crystal & symmetry & functional & magnetization M [μB per atom] \\
\hline
monoclinic NaCuS4O14 & P2_1/c, no. 14 & r²SCAN & 0.0 \\